First-principles data

EAM (force field) run on Pd3 Ti2 [Cmcm, #63], (001) surface plane, 9.1 Å film finished: surface energy σ = 1.4 J/m2
PBE+D3(BJ) run on TaMoS4 [Pmmn], sheet, 2 layers finished: mean nearest-neighbour distance = 2.422 Å, height difference Δz between the highest and lowest atoms = 9.127 Å, average layer-to-layer distance = 5.987 Å
PBE run on Bi1 N2 Sb1 Sr6 [Fm-3m, #225] finished: mass per unit volume = 5.115 g cm⁻³, mean nearest-neighbour distance = 2.835 Å, unit cell dimension a = 10.47 Å, mean bond length at the Sb site for 12-fold coordination = 3.703 Å, mean bond length at the Bi site for 12-fold coordination = 3.703 Å
BLYP run on wurtzite CuCl, (10-10) surface plane, 13.2 Å film finished: electron affinity χ = 4.0 eV
LDA run on LiMg7 [P-6m2], neutral Mg vacancy (site 2 of 3), under +0.5% of biaxial strain in the (0001) plane, 48-atom cell, Li-rich (remark: doubtful: it includes the strain energy of another functional's geometry) finished: formation energy E_f = 0.9 eV
optB88-vdW run on hexagonal GeSb2Te4 [R-3m, #166], neutral vacancy on the germanium sublattice, 28-atom cell, from the pure elements finished: formation energy E_f = 0.7 eV
rev-vdW-DF2 run on Pt2 S2 Se4 Ti1 [Cm, #8], 2D sheet, 2 layers finished: calculated E_gap = 0.3 eV
HSE06@PBE run on ferroelectric LiNbO3, (11-20) surface plane, 5.1 Å film finished: calculated Eg (direct) = 5.506 eV; vs expt.: bulk LiNbO3 (R3c): smallest direct gap 4.3 eV (single crystal, 298 K, direct transition)
AM05 run on Al1 Ga1 N1 P1 [R3m, #160], neutral vacancy on the phosphorus sublattice, 28-atom cell (remark: doubtful) finished: total magnetization of the cell = 0.926 Bohr magnetons
PBEsol run on A-type Lu2O3 [P-3m1, #164], (0001) surface plane, 11.5 Å film finished: electron affinity χ = 3.0 eV; vs expt.: Lu2O3 (Ia-3): electron affinity 2 eV
PBE run on Bi1 In1 Se3, calcium substituting for indium in a sheet, under -0.8% of biaxial strain in its plane, 1 in 7 (remark: doubtful) finished: workfunction = 6.3 eV
r2SCAN+D3(BJ) run on Pt2SSe3 [Cm], sheet, 2 layers (remark: doubtful) finished: electron affinity χ = 4.9 eV
r2SCAN+D3(BJ) run on Bi2Sb2SeTe5 [Pm], sheet, 1 layer finished: calculated E_gap = 1.0 eV
PBEsol run on Cd2 Hg1 S2 Se1 [P3m1, #156] finished: calculated ε(lowest unoccupied) − ε(highest occupied) = 0.071 eV
r2SCAN run on C1 N2 Ti2 Zr1 [P3m1, #156], (11-20) surface plane, 4.6 Å film (remark: doubtful: it includes the strain energy of another functional's geometry) finished: surface energy σ = 3.2 J/m2
PBEsol+D3 run on InGa3Al2P6 [R3] finished: calculated maximum gap around the Fermi energy = 1.329 eV, calculated ε(lowest unoccupied) − ε(highest occupied) = 1.329 eV